Simulation summary

WMo4S4Se6 (Cm) / r2SCAN+D3(BJ) / calculated smallest direct gap 1.509 eV
MnTeMoO6, 2D sheet / DFT-r2SCAN / electron affinity 4.77 eV
B2NP (Pmn2_1), (100) face, 4.3 Å film / DFT-r2SCAN / ionization energy 6.14 eV
Hf4Bi2SbP (P-3m1) / DFT (LDA) / density of states within about 0.4 eV of the Fermi level 0.326 states/eV per atom
BaZnBiSb (C2/m), neutral Sb-on-Bi antisite (Sb_Bi), 32-atom cell, from the pure elements / r2SCAN+D3(BJ) / defect formation energy -0.11 eV
Ba5S4Te (I4/m) / DFT-PBEsol / volume 33.7 Å³/atom
Tl3CO3F (P6_3/m), B replacing C (B_C), 1 in 4 / DFT-HSE06 / calculated gap between filled and empty levels 0.000 eV
ZrPdIn5 (P4/mmm), Ni replacing Pd (Ni_Pd), 1 in 4 / DFT (LDA) / density of states within about 0.4 eV of the Fermi level 0.506 states/eV per atom